We ran WC on Sc$_2$S [P4/nmm] (+1.5% (100) biaxial strain, out-of-plane dimension fixed) and found that its electronic density of states near the Fermi level (within about 0.2 eV) is 0.856 states/eV per atom. When PtIr2Cu3 [P-6m2] (+2.25% biaxial strain in the (0001) plane) is calculated with r2SCAN+SOC, the electronic density of states near the Fermi level (within about 0.2 eV) is 1.058 states/eV per atom and the avg. in-plane stress (+ = tension) is 9.458 GPa.